Computed values

[PBEsol] Si: silicon with 1 Ga, 1 N and 2 H added, and 1 Si removed, structure 08e533: total energy change from the initial state = -0.26 eV